We ran HSE06+D3 on C₅H₈NO₃PS (P2₁/c, no. 14) (remark: doubtful) and found that its hole conductivity effective mass (directional harmonic mean) is 5.548 m₀.